r²SCAN+rVV10 gives MnC2O6 (space group R-3, no. 148) a net spin moment of 0.33 μB/atom. BEEF-vdW gives a neutral I vacancy in Ag4Br3I (space group I-42m) (32-atom cell) (remark: doubtful) a total spin moment m_s of the cell of 0.244 μ_B and a largest single-site spin moment (m_max) of 0.010 μ_B. HSE gives F at the O position (FO) (3-fold site) in Rb2H2SeO2Cl4 (space group Cmc2_1, no. 36) (substituted fraction x = 1/8) a calculated widest gap in the density of states around E_F of 2.275 eV, a calculated electronic gap between occupied and empty levels of 2.275 eV, a total spin moment m_s of the cell of 1 μ_B and a largest single-site spin moment (m_max) of 0.469 μ_B. HSE gives Hf substituting for Nb in A15 Nb3Si (space group Pm-3n) (1 in 24) (remark: doubtful: the cells may differ in a second way, such as a distortion that only some of them made, so their differences needn't come from the stated change) a DOS within ~0.4 eV of E_F of 0.775 states/eV per atom. BLYP gives a Mo3CrC4(100) slab (space group Imm2, no. 44) (5.7 Å thick layer) (remark: doubtful: it includes the strain energy of another functional's geometry) a surface energy of 2.75 J/m^2. r²SCAN predicts that O substituting for P (site 2 of 3) in GaAl5P6 (space group P31m) (1 in 18) has a substitution energy E_sub of -0.92 eV. r²SCAN predicts that a neutral vacant Fe site (VFe) in FeIr6Pt (space group P4/mmm, no. 123) (32-atom supercell) has a DOS within ~0.4 eV of E_F of 1.098 states/eV per atom, a DOS spin polarization near E_F of 10.25 % and a largest single-site spin moment (m_max) of 3.210 μ_B. GGA-PBEsol predicts that a Sr2CeO4(100) slab (space group Pbam, no. 55) (15.2 Å thick layer) has an EA of 2.95 eV. MACE-MPA-0 (machine-learned potential) predicts that a neutral Ni-on-Mg antisite in MgNi4P2 (space group P42/mnm) (28-atom cell, from the pure elements) has a ΔE_f of 1.26 eV. PET-OMat-S (machine-learned potential) predicts that an InNiO3(001) slab (space group Pnma, no. 62) (5.1 Å thick layer) has a surface energy of 1.10 J/m^2. HSE predicts that a neutral La-on-Al antisite in LaPt3Al2 (space group Cmcm) (24-atom cell, from the pure elements) (remark: doubtful: it includes the strain energy of another functional's geometry) has a ΔE_f of 1.96 eV. vdW-DF3-opt1 gives a CoCuIn3(11-20) slab (space group P3m1, no. 156) (6.6 Å thick layer) a calculated band gap of 0.00 eV.